| Crystal | Symmetry | Case | Functional | Remark | Result |
|---|---|---|---|---|---|
| Zn2AgLa | Fm-3m | - | DFT-HSE06 | - | DOS within ~0.2 eV of E_F 0.354 states/eV per atom; mean Fermi velocity ⟨v_F⟩ 5.032 10⁵ m/s |
| Cd3Au4Zr2 | P-3m1 | - | DFT-PBEsol | - | DOS within ~0.2 eV of E_F 0.432 states/eV per atom; VRH shear modulus G 32.69 GPa; Hill-averaged Young's modulus 90.42 GPa; stiffness matrix element C11 208.3 GPa; stiffness matrix element C12 108.3 GPa; stiffness matrix element C13 83.56 GPa |
| SnHf3 | Pm-3n | - | HSE12s | - | V/N 21.4 Å^3/atom |
| GaCuNi2 | P4/mmm | lattice fixed to that of Ni2CuSn | DFT-HSE06 | - | net spin moment 0.00 μ_B/atom |
| Cd2Hg2S3Te | Cm | - | Stillinger-Weber (force field) | - | bulk modulus 59 GPa |
| Hg5ZnSe5Te | P3 | +1% biaxial strain in the (0001) plane | DFT-r2SCAN | - | V/N 29.7 Å^3/atom |
| ZrTe2 | R-3m | - | vdW-DF-C09 | - | DOS within ~0.2 eV of E_F 0.321 states/eV per atom |
| CdAg2SiSeTe3 | Cm | Cm configuration, 50% heteroatomic pairs | DFT-r2SCAN | - | V/N 30.0 Å^3/atom |
| ReSTe | P-6m2 | - | r²SCAN+rVV10 | - | a-axis lattice constant 3.369 Å; lattice parameter c 13.04 Å; density 8.958 g cm⁻³; mean nearest-neighbor separation 2.551 Å |
| TaO2 | I41/a | sheared by +3% between the [110] and [001] axes | HSEsol | - | m_h* (harmonic average over directions) 2.433 m_e; E(ε) − E(0) 3.369 meV per atom; shear stress σ_s 3.139 GPa |
| TlF | Fm-3m | - | SCAN | - | computed electronic band gap 2.25 eV |
| C8H6O4 | P-1 | - | rVV10 | - | lowest zone-centre optic mode frequency (negative when imaginary) 63.96 1/cm |
| C14H12N2O4 | P-1 | under 1.5 GPa | PBEsol+D3(BJ) | doubtful: the cell's symmetry or starting geometry may have kept it from a lower structure | m_h* (harmonic average over directions) 3.806 m_e |
| Cu4AlGaO7 | P63/mmc | - | DFT-r2SCAN | - | DOS within ~0.4 eV of E_F 0.504 states/eV per atom; spin polarization near the Fermi level -74.56 %; largest atomic spin magnetic moment 0.631 μ_B |
| Sc2S2Se | R3m | - | rev-vdW-DF2 | - | V/N 21.8 Å^3/atom |
| Cd4GeSiO8 | P2/m | on the lattice of Cd4SnSiO8 | SOGGA11 | doubtful | m_h* (harmonic average over directions) 5.524 m_e |